DFT results

SiS2 (P6222) | PBEsol | hole effective mass (harmonic mean over directions) 0.945 m₀
InScN2 (#166), +3% uniaxial strain along [0001], other dimensions held | optB88-vdW | m_e* 0.21 m₀